DFT results

amorphous InGaZnO4 quenched at 3 K/ps, Zn atom (neighbours O at 1.85, 1.91 and 2.00 Å; nearest metal Ga at 2.87 Å; 1.99 Å from the defect) at an O vacancy (charge +1; the missing O was bonded to 2 In, 1 Ga and 1 Zn; nearest metals Ga at 1.6 Å, Zn at 2.0 Å, In at 2.1 Å, In at 2.5 Å and Zn at 3.3 Å) by r2SCAN (remark: not checked against measurements; a learned potential made the glass; the isotropic part lacks core polarization; this form is never the stable one in HSE06) => isotropic ⁶⁷Zn hyperfine coupling 40.1 MHz, principal ⁶⁷Zn hyperfine value (smallest in size) 29.4 MHz, principal ⁶⁷Zn hyperfine value (middle in size) 35.9 MHz, principal ⁶⁷Zn hyperfine value (largest in size) 55.0 MHz